First-principles data

hexagonal MnCo in P-6m2
functional: WC
density of states within about 0.2 eV of the Fermi level: 1.283 states/eV per atom
mean Fermi velocity: 3.206 10⁵ m/s